formula; case; theory; result
the second intermediate in the aqueous cleavage of the Si-Sb bond of SiF3-SbH2 (a cluster model of antimony-doped silicon) by F⁻; "3 further explicit waters, etchant at 1 mol/L, associative path; at this point: adduct"; ωB97M-V/SMD//B3LYP-D4; "Wiberg bond order (WBO) of the silicon–antimony bond to the leaving group 0.76; charge of the central Si in Knizia's intrinsic atomic orbital scheme 1.72 e; charge of the departing Sb atom in the intrinsic atomic orbital basis -0.08 e; Wiberg bond index (WBI) for the new Si-O bond 0.36"
the first transition state in the aqueous cleavage of the Si-Sb bond of SiF3-SbH2 (a cluster model of antimony-doped silicon) by water; "3 further explicit waters, in pure water, associative path; at this point: Si-O forms and H transfer"; ωB97M-V/SMD//B3LYP-D4; "Wiberg bond order (WBO) of the silicon–antimony bond to the leaving group 0.93; charge of the central Si in Knizia's intrinsic atomic orbital scheme 1.65 e; charge of the departing Sb atom in the intrinsic atomic orbital basis 0.15 e; Si-O Wiberg bond order (forming bond) 0.24"